Calculated properties

BEEF-vdW on rescaled rev-vdW-DF2 geometries predicts that Br substituting for one Ir atom at a depth of 4.4 Å in Ir(111) (remark: the same calculation in rev-vdW-DF2 missed its lab check on pure metals) has a substitution energy (Br taken from gaseous HBr minus ½ H2, Ir returned to solid Ir) of 4.92 eV.